{"compound": "Ti2AlC MAX phase", "space_group": "P63/mmc", "system": "Mo substituting for Ti, 1 in 16", "method": "r2SCAN", "lattice parameter along the a axis [Å]": 3.052, "lattice parameter c [Å]": 13.66, "average distance from the dopant site to its 3 nearest neighbors [Å]": 2.103, "change in cell volume per atom [%]": -0.658}